Simulation summary

| formula | functional | result |
|---|---|---|
| gas-phase conversion of TaI5 to TaBrI4 via protonolysis by HBr with release of HI | ωB97X-D3(BJ) | Ta–I bond distance (reacting bond, first reactant) 2.61 angstrom; Ta–I Mayer bond order in the first reactant (reacting bond) 1.26; first reactant's Hirshfeld charge on tantalum 0.34 e; length of the reacting H–Br bond in the second reactant 1.42 angstrom; Mayer bond order in reactant 2 of the H–Br bond involved in the reaction 0.99 |
| the gas-phase ligand exchange TaH2I3 + AlH3 → TaH3I2 + AlH2I | ωB97X-D3(BJ) | Ta–I bond distance (reacting bond, first reactant) 2.60 angstrom; Ta–I Mayer bond order in the first reactant (reacting bond) 1.28; first reactant's Hirshfeld charge on tantalum 0.38 e; length of the reacting Al–H bond in the second reactant 1.59 angstrom; Mayer bond order in reactant 2 of the Al–H bond involved in the reaction 0.95; Hirshfeld (stockholder) charge of aluminum in the second reactant 0.49 e |